First-principles data

1. NaTi2N3 (Cmcm): HSE calculated smallest direct band-gap energy Eg,dir 0.82 eV, calculated fundamental gap including spin–orbit effects 0.82 eV, calculated smallest direct gap including spin–orbit coupling (SOC) 0.82 eV
2. LiYbW2O8 (P2/c, no. 13): r²SCAN avg. Bader vol. (Li) 3.4 Å3, avg. Bader vol. (Yb) 12.2 Å3, avg. Bader vol. (W) 9.0 Å3, avg. Bader vol. (O) 13.7 Å3
3. ReAl6 (Cmcm, no. 63): r²SCAN worst-axis resistivity scaling figure of merit ρ0 × λ 49.1 ×10⁻¹⁶ Ω m²
4. SrMg2Ni2 (I4/mmm): r²SCAN L* 84, color coordinate a* 0.00, CIE b* -2, CIE 1976 a,b chroma 2